Simulation summary

Crystal; Symmetry; System; Method; Remark; Result
Mg2RuGa3; R-3m; -; PET-OMat-S (machine-learned potential); -; E_form -0.29 eV atom⁻¹
InAl2P2As; I-4m2; -4.5% biaxial strain in the (110) plane; SG4; -; mean atomic volume 21.6 A^3/atom
TaNiSi; F-43m; -; MACE-MPA-0 (machine-learned potential); -; minimum optical phonon frequency ω_min at the Γ point (imaginary modes negative) 189.8 1/cm
Sr2SF2; P-3m1; -; GGA-PBEsol; -; "Hill shear modulus 33.76 GPa; Young's modulus (Voigt–Reuss–Hill average) 85.74 GPa; c11 99.55 GPa; c12 37.81 GPa; c13 43.88 GPa"
LiNbO3-type zinc metagermanate; R3c; -; DFT-LDA; doubtful: it includes the strain energy of another functional's geometry; E_form -1.88 eV atom⁻¹
CdMgSSe; R3m; -; GGA-PBEsol; doubtful; static relative permittivity 8.6
YHfCu; P4/nmm; -; MACE-MPA-0 (machine-learned potential); -; E_form -0.10 eV atom⁻¹
Rh4Ni; Immm; -; GGA-PBEsol; -; B_0 283 GPa
Cu3Al; I4/mmm; -; DFT-LDA; -; "mean density of states in a window of roughly ±0.2 eV centred on E_F 0.307 states/eV per atom; ⟨v_F⟩ 9.673 10⁵ m/s"
NaLiScMnSe4; P2/m; -; PBEsol+SOC; -; net magnetic moment μ 0.50 μ_B/atom
sodium indium double tungstate (NaInW2O8); P-3m1; -; r2SCAN meta-GGA; -; static relative permittivity 6.8
V6Mo3AlZn2; Immm; -; BEEF-vdW; -; "mean density of states in a window of roughly ±0.4 eV centred on E_F 1.074 states/eV per atom; excess enthalpy over a mechanical mixture of Fm-3m V2MoAl and Fm-3m V2MoZn -0.936 meV per atom"
AlSbO3; R3m; -; vdW-DF-C09; -; mean atomic volume 11.2 A^3/atom
Cu2ZnSnS2Te2; Fmm2; at 8 GPa; HSE06 hybrid DFT; -; mean atomic volume 21.9 A^3/atom
Pb6SnS7; R-3m; -; HSE06 hybrid DFT; -; calculated lowest direct bandgap 0.653 eV
magnesium boronitride (Mg3BN3); P4/mmm; -1.2% uniaxial strain along [110]; r2SCAN meta-GGA; -; mean transverse strain ε_trans 0.377 %